formula	space group	case	theory	unrelaxed E_form [eV]	ΔM_tot [μB]
LiCa₃OsO₆	R-3c	neutral vacant O site (VO), O-rich	DFT-r2SCAN	5.55	0.0
C₁₄H₁₂InN₅O₈	Aea2	neutral vacant H site (VH), Wyck. 8b, frac. coords. 0.04 0.06 0.65, H-rich environment	r2SCAN+rVV10	2.81	1